| crystal | case | theory | remark | result |
|---|---|---|---|---|
| reaction Co(acac)* → Co* + acac* on Al/Co-terminated CoAl(110) | acac: acetylacetonate | RPBE//rev-vdW-DF2 | the program warned about an electronic state; may include the slab's own magnetism; DFT didn't follow the whole path | forward barrier E_a,fwd, referenced to the adsorbed reactant 0.73 eV |
| CH3 on the Al/Ir-terminated (110) surface of IrAl | - | RPBE//rev-vdW-DF2 | the same calculation in rev-vdW-DF2 missed its lab check on binding energies | Gibbs adsorption energy within the harmonic approximation at 200 °C and 10 Pa -0.39 eV; Gibbs adsorption energy within the harmonic approximation at 300 °C and 10 Pa -0.17 eV; Gibbs adsorption energy within the harmonic approximation at 400 °C and 10 Pa 0.05 eV |
| polar Pca2₁ phase of Hf0.5Zr0.5O2 with 3.12 cat.% Zn and compensating vacancies on 1.56% of O sites | (111) film, 0% biaxial strain, one Zr16Hf15ZnO63 SQS | r²SCAN+rVV10 | - | mean Bader net atomic charge on zinc 1.37 e; mean Bader net atomic charge on hafnium 2.73 e; mean Bader net atomic charge on zirconium 2.69 e; mean Bader net atomic charge on oxygen -1.35 e |
| self-trapped holes (a peroxide at charge +2) in amorphous Ga-Zn oxide (Ga:Zn = 1:1) | charge +2, as a peroxide ion, with O bonded to Zn at 1.95 Å, Zn at 1.97 Å, and O bonded to Ga at 1.85 Å, Zn at 2.44 Å | r²SCAN | a learned potential made the glass; the holes would rather be in the valence band | distance between the two bonded oxygen atoms 1.491 angstrom; highest harmonic wavenumber of the defect with the host atoms frozen 885 cm^-1; mean QTAIM charge of those O atoms -0.69 e |
| a-HfO2 (6.7 OH/nm²) | reaction Hf(NMe2)4 → HfC8H24N4(H)* (in which the surface's O-H bond parts, with what it took from the surface in brackets; Hf(NMe2)4 = tetrakis(dimethylamido)hafnium) at a full inhibitor layer of 2,2,6,6-tetramethyl-3,5-heptanedione (enol) (bound by Hthd + OH* → C11H19O2* + H2O; 1.7 per nm²), 10 Pa gas pressure, 1.19 nm² cell | transition-state theory on rev-vdW-DF2//r²SCAN+rVV10 | not checked against measurements; one patch of a glass that a learned potential made; with estimated vibrations | Arrhenius parameter E_a for the rate constant from the adsorbed state at 250 °C 1.73 eV; base-10 logarithm of the unimolecular rate constant from the adsorbed state in s⁻¹ at 250 °C -6.6; log10 of the back-reaction rate constant in s⁻¹ at 250 °C 1.8; log10 of the gross forward rate per site in s⁻¹ at 250 °C, not corrected for the reverse reaction -17.3 |
| gaseous InH2(iPr)⁺ | doublet, cation of: dihydrido(isopropyl)indium | ωB97X-D3(BJ) | - | Hirshfeld atomic charge of In 0.74 e; Hirshfeld charge on each terminal H atom bonded to the central In -0.06 e; Hirshfeld partial charge of the i-Pr group 0.37 e; Hirshfeld spin on In 0.17; Hirshfeld spin density on each terminal H of the central In atom 0.03; Hirshfeld spin population on the isopropyl ligand 0.77 |
| P on S's site beside a vacancy of S across the layer in free-standing monolayer 2H-MoS2 | - | HSE | - | maximum stable charge state 1 e; lower end of the range of stable charges -1 e |
| reduced-density amorphous InGaZnO4 (ρ = 4.75 g cm⁻³) | O atom (neighbours Ga at 1.87 Å (which has 4 O), In at 2.09 Å (5 O), In at 2.21 Å (5 O), In at 2.54 Å (4 O); 2.4 Å from the defect) at an O vacancy (charge 0; the missing O was bonded to 2 In and 1 Ga; nearest metals Ga at 1.9 Å, In at 1.9 Å, In at 2.4 Å, Zn at 3.3 Å and Zn at 3.4 Å) | r²SCAN | such values missed their lab check; a learned potential made the glass; the structure isn't a minimum in HSE06 | C_Q(¹⁷O) 3.66 MHz; asymmetry parameter η of the electric field gradient tensor 0.30 |
| Ba-substituted perovskite SrTiO3 (3 Ba on Sr sites per 4 formula units) | lowest arrangement found, (001) film clamped to the lattice of SrVO3, space group P4mm, pseudocubic axes a ≤ b, single domain at 0 K and fixed strain | LDA | the same calculation in r2SCAN+rVV10 missed its lab check; functionals give different forms of the perovskite cell; for one orientation of the dopants; the cell is polar, so this may be a frozen ferroelectric's response; r2SCAN+rVV10 missed a lab check of how strain shifts anatase's soft mode; omits the quantum motion that keeps real SrTiO3 non-polar | induced polarization along the film normal at E = 1 MV/cm (softer bias polarity) 1.76 μC cm⁻²; energy-storage density W at 1 MV/cm normal to the film in the softer sense 0.87 J/cm³ |
| isolated neutral Ne–Zn atom pair | lowest state found, E(AB) − E(A) − E(B) | scalar-relativistic MP2 | not checked against measurements | interatomic potential energy U(r) at r = 1 Å 47.97 eV; interatomic potential energy U(r) at r = 1.1 Å 29.34 eV; interatomic potential energy U(r) at r = 1.2 Å 18.25 eV; interatomic potential energy U(r) at r = 1.3 Å 11.63 eV; interatomic potential energy U(r) at r = 1.4 Å 7.618 eV; interatomic potential energy U(r) at r = 1.5 Å 5.146 eV |
| bare Mo(110) vs. hydroxylated monoclinic ZrO2(-111) (4.5 bridging OH nm⁻²) | initial uptake of MoO2Cl2 with no inhibitor, precursor gas at 10 Pa | transition-state theory on rev-vdW-DF2//r²SCAN+rVV10 (no better than guessing on published processes) | this method missed its lab check on sticking probabilities; first steps on ideal surfaces, not a film's selectivity; this approach missed its lab check on selectivity; uptake on Mo(110) may be too high; uptake on ZrO2 may be too high | orders of magnitude by which uptake on Mo(110) is faster than on ZrO2 at 250 °C 0.0; orders of magnitude by which uptake on Mo(110) is faster than on ZrO2 at 400 °C 0.0; orders of magnitude by which uptake on Mo(110) is faster than on ZrO2 at 550 °C 0.0 |
| Mo(CO)5 adsorbed on Si-terminated hexagonal MoSi2(10-11) | - | rev-vdW-DF2 | the surface itself rearranges | shortest Mo–Si bond length between adsorbate and surface 2.50 angstrom; shortest bond from adsorbate Mo to surface Mo 3.01 angstrom; shortest C–Mo bond length between adsorbate and surface 2.03 angstrom; shortest O–Si bond length between adsorbate and surface 1.77 angstrom; shortest C–Si bond length between adsorbate and surface 1.85 angstrom; length of the longest Mo-C bond within the adsorbed species 2.27 angstrom |